Calculated properties

Compound & Symmetry & Method & Result \\
\hline
Pd$_4$ZrSb & Cmmm, no. 65 & r²SCAN & DOS at E$_F$ 0.37 per eV per atom \\
Sr$_2$As & Fm$\bar{3}$m, no. 225 & r2SCAN+rVV10 & average volume per atom 33.7 Å^3/atom \\
GaAu$_3$ & I4/mcm, no. 140 & r²SCAN & formation energy from the elements -0.06 eV atom⁻¹ \\
Ru$_3$Hf$_3$SiP$_2$ & P$\bar{6}$2m, no. 189 & r²SCAN & ratio of absorption cross-section to particle volume for a small sphere suspended in water at wavelengths of 400 to 700 nm 9.9 μm²/μm³; ratio of absorption cross-section to particle volume for a small sphere suspended in water at wavelengths of 700 to 1350 nm 4.5 μm²/μm³ \\
Ru$_4$VTa$_3$ & Pmmm, no. 47 & r²SCAN & ρ$_{calc}$ 13.5 g/cm3 \\
Nb3MnB7 & Cmcm & r²SCAN & average partial charge on niobium by Bader partitioning 1.41 e; average partial charge on manganese by Bader partitioning 0.62 e; average partial charge on boron by Bader partitioning -0.69 e \\
Cu$_2$Bi$_2$SrO$_4$Te$_2$ & I4/mmm, no. 139 & r2SCAN+rVV10 & Im ε$_{inter}$ at ħω = 3 eV 2.3; Im ε$_{inter}$ at ħω = 5 eV 9.0 \\
Ba2NpSnS6 & P21/c & r2SCAN+rVV10 & effective mass m$_n$* for electrons 15° away from the c axis 1.9 m_e; conduction-band effective mass 15° off the bc-plane normal 6.4 m_e; electron effective mass along b 8.1 m_e \\
CaPtCuSi2 & I-4m2 & r²SCAN & DOS at E$_F$ 0.42 per eV per atom \\
AlIn$_3$Pd$_4$ & R3, no. 146 & r²SCAN & Pd 4d orbital occupancy per atom 9.3; band center ε_4d − E$_F$ of occupied Pd states -3.21 eV; In 5s orbital occupancy per atom 1.0; band center ε_5s − E$_F$ of occupied In states -6.15 eV; In 5p orbital occupancy per atom 2.1; band center ε_5p − E$_F$ of occupied In states -3.64 eV \\
Au8InSb2 & P-1 & r²SCAN & nearest-neighbour Au–Sb distance 2.69 Å; nearest-neighbour Au–In distance 2.91 Å \\
ZnCuCl$_3$ & C2/m, no. 12 & HSE06 & theoretical direct band gap 3.35 eV; theoretical SOC-corrected band gap 3.28 eV \\